Calculated properties

tetragonal double perovskite Sr₂GaSbO₆ / an optimally tuned hybrid (PBE-based, with a spin-orbit correction) / calculated direct–fundamental bandgap difference (optimally tuned hybrid functional) 0.00 eV
CuSeCN (R3m) / HSE06 / calculated band gap 3.12 eV